Simulation summary

| formula | case | method | remark | result |
|---|---|---|---|---|
| GaN | germanium incorporated on the gallium sublattice paired with manganese incorporated on the gallium sublattice (GeGa–MnGa), net magnetization 4 μB (q = +1), 5 μB (q = 0) | DD-r2SCAN | from an extrapolated curve; such barriers missed their lab check, and real ones can be far lower | classical capture barrier from the configuration-coordinate curves (hole capture at charge 0) 0.24 eV |
| GaAs | tantalum incorporated on the gallium sublattice (TaGa), charge +1, spin 1/2, about D2d symmetry, nucleus: Ga with 4 As at 2.45 Å, 8.02 Å from the atom with the most spin, mean of 8 alike | r2SCAN on HSE06 geometries | - | net spin on the atom (in its Voronoi cell) 0.001 electrons |
| low-cristobalite SiO₂(101) carrying 4.9 single (Q³) SiOH groups per 100 Å² | reaction O-Zr(C5H5)(NMe2)2* + H2 → O-ZrH(C5H5)(NMe2)* + HNMe2 (co-reactant's ligand exchange; following O-H* + ZrCp(NMe2)3 → O-Zr(C5H5)(NMe2)2* + HNMe2; the grafted Zr is bonded to one O of the surface), calculated in a cell of 1.63 square nanometers | HSE06-D3(BJ)//r2SCAN+rVV10 | not checked against measurements; includes a rearrangement after desorption; other bonds change too | desorption energy of the gaseous product -0.30 eV |
| otherwise H-covered Si(001)-2×1 | band of the Si-Si stretch of SiH2 bonded to two Si (mixed with the Si-Si stretch of SiH3 bonded to Si; one mode per cell) at the reacting site after the step Si2H6(g) → Si2H5* + H* (at the two atoms of one dimer (bare Si and bare Si)), 2.4 nm² cell | rev-vdW-DF2 | not checked against measurements; the product may have lower forms | infrared intensity (per cell, field normal to the surface) 0.2 km/mol |